Calculations on CdGe3S4 in R-3m with r2SCAN+rVV10 yield a mean atomic volume of 22 Å³/atom.
With r2SCAN+rVV10, we obtain for Y$_2$Se$_3$ (yttrium(III) selenide) in Immm a mean atomic volume of 29 Å³/atom.
With HSE06, we obtain for CuGa$_2$O$_2$(AsO$_4$) in C2/c a mean atomic volume of 20 Å³/atom.
With r2SCANh, we obtain for ordered Hg$_{0.3125}$Cd$_{0.6875}$P$_2$ in P1 a mean atomic volume of 23 Å³/atom.